Computed values

| Formula | System | Method | Remark | Highest energy on the proposed pathway, relative to the vapour-phase reactant [eV] |
|---|---|---|---|---|
| reaction Cu(hfac)(cod)* → Cu(cod)* + hfac* on Al-terminated θ-CuAl2(001) precovered with 1.6 CH3CH(CH2)CH3 per nm² | 1.83 nm² cell, cod: 1,5-cyclooctadiene, hfac: hexafluoroacetylacetonate | rev-vdW-DF2 | this method missed its lab check on clean surfaces' barriers; the layer has a lower arrangement that the search missed; the layer rearranges into a lower form than its reference; no saddle was found on the path | -3.41 |